First-principles data

formula; case; theory; remark; E_max(proposed path) − E(gas-phase reactant) [eV]
the reaction RhH(CO)4* → RhH(CO)3* + CO* on Rh(111) precovered with 7.9 O per nm²; 1.01 nm² cell; rev-vdW-DF2; "this method missed its lab check on clean surfaces' barriers; the layer rearranges into a higher form than its reference, and a lower one may exist; the search may have missed a lower arrangement of the layer; no saddle, and the path may rise further"; -1.49
SiH3N(CH3)2(ads) → SiH2N(CH3)2(ads) + H(ads) on CoSi2(111) (Si termination, Co precoverage 5.4 nm⁻²); A = 1.12 nm²; optB88-vdW//rev-vdW-DF2; "the same calculation in rev-vdW-DF2 missed its lab check on clean surfaces' barriers; no saddle was found on the path"; -2.84
the reaction SiH3CH3* → SiH2CH3* + H* on Si-terminated NbSi2(10-12) precovered with 7.8 CH3O per nm²; 1.53 nm² cell; optB88-vdW//rev-vdW-DF2; "the same calculation in rev-vdW-DF2 missed its lab check on clean surfaces' barriers; the surface itself rearranges; the layer rearranges into a higher form than its reference, and a lower one may exist; the barrier may be far too high, as the top wasn't joined to the reactant; no saddle, as the path falls straight to the products"; 0.95
reaction Mo(CH2CHCH2)Cp(CO)2* → Mo(CH2CHCH2)Cp(CO)* + CO* on Mo(110) precovered with 11.4 H per nm²; A = 1.75 nm²; optB88-vdW//rev-vdW-DF2; "the same calculation in rev-vdW-DF2 missed its lab check on clean surfaces' barriers; the barrier may be far too high, as the top wasn't joined to the reactant; no saddle, as the path falls straight to the products"; -2.44